DFT results

Q: What does DD-PBE0 on HSE06 geometries give for the Mn interstitial (Mn_i) in silicon (charge +1, spin 2, about C3v symmetry, nucleus: Si with 4 Si at 2.34 to 2.41 Å and 1 Mn at 2.47 Å, 2.47 Å from the atom with the most spin, mean of 3 alike) (remark: the isotropic part lacks core polarization)?
A: The ²⁹Si a_iso is 5.25 MHz and the anisotropic part b of the silicon-29 hyperfine interaction (where A∥ = a + 2b) is 1.27 MHz.